Computed values

B3LYP run on CdMnS2 (space group R3m) finished: computed largest gap near EF = 2.283 eV, computed gap between the highest occupied and lowest unoccupied levels = 2.283 eV, maximum site-projected spin moment = 4.425 Bohr magnetons; vs measured: Mn0.5Cd0.5S (alloy): optical gap 2.24 eV (powder, direct-gap plot, (αhν)^2, diffuse reflectance Tauc plot)
vdW-DF-cx run on CdZn3S3Se (space group Cm), Cl substituting for Se, under +1.6% of biaxial strain in the (001) plane (on the ordered crystal's own axes), 1 in 4 (remark: doubtful: it includes the strain energy of another functional's geometry) finished: substitution energy = 1.01 eV